Simulation summary

Within r2SCAN+rVV10 with HSE06 band edges, R-3 SbI3(10-11) on P2/c YTaO4(010) is found to have a valence-band offset (film minus the substrate) of 1.95 eV and a conduction-band offset (film minus the substrate) of -1.49 eV.
Within r2SCAN with HSE06 band edges, Y<sub>2</sub>C on a 4H-SiC (0001) substrate (remark: this method failed its lab check) is found to have an electron Schottky barrier of 1.99 eV and a hole Schottky barrier of 1.14 eV.
Within HSE06 hybrid DFT, a Ge (110) (Fd-3m)/CuGaSe<sub>2</sub> (110) (I-42d) stack is found to have a valence-band offset (film minus the substrate) of 0.88 eV. Measurements on the interface of Ge with CuGaSe2 find a valence band offset of 0.62 eV (Ge's edge is the higher, amorphous Ge on fractured CuGaSe2, photoemission).
Within r2SCAN meta-GGA, PdSn<sub>4</sub> on a β-Ga<sub>2</sub>O<sub>3</sub> (001) substrate is found to have an interfacial energy γ of 1.09 J m-2.
a crystalline Ta<sub>3</sub>NbC<sub>4</sub> gate electrode on a-HfO<sub>2</sub>, with 4.5 interfacial O atoms per nm² was studied in r2SCAN meta-GGA (remark: a learned potential made the glass), where its Φ<sub>m</sub> of the separated electrode equals 5.135 eV.
LaScO<sub>3</sub> (001) (Pnma) deposited on PbS (110) (Fm-3m) was studied in r2SCAN+rVV10, where its work of separation per unit area equals 1.08 J m-2, its shortest interatomic distance across the interface equals 2.29 Å and its interfacial dipole shift equals -0.43 eV.
Ru (0001) (P6<sub>3</sub>/mmc) deposited on InGaP<sub>2</sub> (100) (P-4m2) [zincblende (110)] was studied in r2SCAN+rVV10, where its shortest interatomic distance across the interface equals 2.27 Å and its interfacial dipole shift equals 0.70 eV.
Within r2SCAN with HSE06 band edges, Ba on an AlGaN<sub>2</sub> (10-10) substrate (remark: this method failed its lab check) is found to have an electron Schottky barrier of 1.10 eV and a hole Schottky barrier of 3.08 eV.
F-43m GaP(110) on Pnma ThSe2(100) was studied in r2SCAN+rVV10 with HSE06 band edges, where its valence-band offset (film minus the substrate) equals -0.21 eV and its conduction-band offset (film minus the substrate) equals 0.95 eV.
Within HSE06 + SOC, the Hg<sub>0.125</sub>Zn<sub>0.875</sub>S<sub>0.5625</sub>Te<sub>0.4375</sub>/Hg<sub>0.5</sub>Mg<sub>0.5</sub>S<sub>0.625</sub>Te<sub>0.375</sub> heterojunction on a (001) InP substrate is found to have a conduction-band offset (second layer minus the first layer) of -0.618 eV, a valence-band offset (first layer minus the second layer) of 0.023 eV, a calculated bandgap of the first layer of 1.730 eV and a calculated bandgap of the second layer of 1.134 eV.
K<sub>3</sub>AuO (110) (Pm-3m) deposited on SiC (110) (F-43m) was studied in r2SCAN+rVV10, where its work of separation per unit area equals 1.76 J m-2, its shortest interatomic distance across the interface equals 1.66 Å and its interfacial dipole shift equals -4.89 eV.
Within r2SCAN with hybrid band edges, GaN covered by a-Sc<sub>2</sub>Si<sub>2</sub>O<sub>7</sub> (remark: a learned potential made the glass; this method failed a lab check: barrier for electrons) is found to have an electron tunneling barrier of 2.729 eV.
Within r2SCAN+rVV10, TiSi<sub>2</sub> (001) (Cmcm) deposited on CuInSe<sub>2</sub> (110) (I-42d) is found to have a shortest interatomic distance across the interface of 2.31 Å and an interfacial dipole shift of 0.10 eV.
Fm-3m NdS(100) on Pnma GeSe(001) was studied in r2SCAN+rVV10, where its shortest interatomic distance across the interface equals 2.90 Å and its interfacial dipole shift equals -1.82 eV.
Within dielectric-dependent PBE0, 1L-MoTe<sub>2</sub> covered by a-Hf<sub>0.6</sub>Sc<sub>0.4</sub>O<sub>1.8</sub> (remark: a learned potential made the glass; this method failed its lab check) is found to have a calculated dielectric film band gap (E<sub>g</sub>) of 6.074 eV.
I41/a SrWO4(001) on I4/mmm K2HgO2(001) was studied in r2SCAN+rVV10, where its work of separation per unit area equals 0.53 J m-2, its shortest interatomic distance across the interface equals 2.64 Å and its interfacial dipole shift equals 2.25 eV.